{"formula": "La(SeO3)F", "sg": "P21/c, no. 14", "case": "(110) surface", "xc": "r2SCAN", "surface energy [J/m2]": 0.4}
{"formula": "Gd3Si2O6Cl5", "sg": "C2/m, no. 12", "xc": "r2SCAN", "E_form [eV/atom]": -3.1}
{"formula": "Cu7Se4", "sg": "I41", "xc": "r2SCAN", "atomic volume [Å³ per atom]": 18}
{"formula": "Co2SiB2", "sg": "Immm", "xc": "r2SCAN", "density [g/cc]": 6.09, "E_compound − E_competing phases [meV/atom]": 204, "crystal binding energy relative to isolated atoms [eV/atom]": 5.40, "DOS at the Fermi level [per eV per atom]": 0.35}
{"formula": "ThTiN2", "sg": "Pmmn, no. 59", "case": "(102) surface", "xc": "r2SCAN", "surface energy [J/m2]": 1.4}
{"formula": "Pd3Pb3Bi4", "sg": "I4/m, no. 87", "case": "(001) surface", "xc": "r2SCAN+rVV10", "surface energy [J/m2]": 0.7}
{"formula": "BaCaPd4Si4", "sg": "P4/mmm, no. 123", "case": "(001) surface", "xc": "r2SCAN", "surface energy [J/m2]": 0.8}
{"formula": "CHA-type SiO2", "case": "Cu interstitial (Cu_i)", "xc": "r2SCAN, against HSE06's band edges", "donor energy level below the bottom of the conduction band [eV]": 2.43, "E_A − E_V [eV]": 6.63, "depth of the defect's deepest level from the nearer band edge [eV]": 2.43}